First-principles data

With r2SCAN, we obtain for Y4Ge3 (I-43d, no. 220) an E_form of -1.0 eV per atom.

Calculations on NbCd3 (Pm-3m) with r2SCAN yield a calculated bandgap energy of 0.0 eV.

With r2SCAN, we obtain for Mn5FeGe3 (P63/mcm) a number of electrons in occupied 3d states per Mn atom of 5.8, a Mn 3d-band center vs. E_F (occupied states) of -2.75 eV, a number of electrons in occupied 3d states per Fe atom of 6.8, a Fe 3d-band center vs. E_F (occupied states) of -2.47 eV, a number of electrons in occupied 4s states per Ge atom of 1.5 and a Ge 4s-band center vs. E_F (occupied states) of -9.72 eV.

Calculations on Ti8C3P2N3 (P-3m1, no. 164) with r2SCAN yield an unscreened plasma energy of the conduction electrons of 2.65 eV, a minimum principal-axis bare plasma energy ħω_p,min of 2.17 eV, an energy of the lowest plasmon mode of 16.72 eV, a −ε_1/ε_2 at 633 nm of 0.40, a solar absorptance α_s (opaque) of 41 % and a visible light transmittance of a 10 nm film of 32 %.

With r2SCAN, we obtain for VRhSb (F-43m) a mean Bader effective charge Q_B of V of 1.16 e, a mean Bader effective charge Q_B of Rh of -1.19 e and a mean Bader effective charge Q_B of Sb of 0.02 e.

With r2SCAN, we obtain for La2MgGa3 (Fmmm, no. 69) a density of states at the Fermi energy of 0.63 per eV per atom.

With r2SCAN, we obtain for Na8GeP4 (Fd-3m, no. 227) an atomic volume of 23 Å^3/atom.

With r2SCAN, we obtain for Nb3GaC2 (P63/mmc, no. 194) (remark: metallic, and in good metals electrons carry most of the heat) a Wiedemann–Franz estimate of κ_e at T = 300 K of 11 W m⁻¹ K⁻¹, a B/G ratio of 1.57, a v_l of 7.23 km/s, a sound velocity v_T (shear mode) of 4.24 km/s, an average sound velocity of 4.71 km/s, a Debye temp. of 591 K and a minimum lattice thermal conductivity of 1.6 W m⁻¹ K⁻¹.

Calculations on SrCaB5O9Cl·H2O (P1, no. 1) with r2SCAN yield a VB1–VB2 splitting of 0.18 eV.

Calculations on Ag5AuTe3 (C2/c, no. 15) with r2SCAN yield a ρλ figure of merit along the worst transport axis of 328 ×10⁻¹⁶ Ω m².

Calculations on Rb2AuAs (Cmcm, no. 63) with r2SCAN+rVV10 yield a mean Rb Bader volume of 28.8 Å^3, a mean Au Bader volume of 32.7 Å^3 and a mean As Bader volume of 36.8 Å^3.

With r2SCAN+U, we obtain for Ba2NpMoO6 (I4/m, no. 87) an electron effective mass for density of states calculations of 8.9 m_e, a CB effective density of states at 300 K of 6.6e+20 cm⁻³, an energy offset of the next same-spin conduction band of 0.12 eV, a hole effective mass m_h* of 7.8 m_e, a hole DOS mass m_dh of 5.7 m_e and a N_V (300 K) of 3.4e+20 cm⁻³.

Calculations on K3YAs2O6 (P-3m1, no. 164) with r2SCAN shifted to the HSE06 gap yield a refractive index at 589 nm (E ⊥ c) of 1.83 and a RI at 589 nm (along c) of 1.75.

With r2SCAN+rVV10, we obtain for LaSn2Bi2 (Cmcm) a mean Bader effective charge Q_B of La of 1.41 e, a mean Bader effective charge Q_B of Sn of -0.11 e and a mean Bader effective charge Q_B of Bi of -0.59 e.

Calculations on BaPd4Sn12 (Im-3) with r2SCAN yield a reflectivity (450 nm) of 63 %, a reflectivity (550 nm) of 66 %, a reflectivity (633 nm) of 64 % and a reflectivity (650 nm) of 64 %.

Calculations on Ca2Pb3SnTe6 (C2/m, no. 12) with r2SCAN+rVV10 yield a Sn–Te nearest-neighbor distance of 3.17 Å, a Ca–Te nearest-neighbor distance of 3.18 Å and a Pb–Te nearest-neighbor distance of 3.25 Å.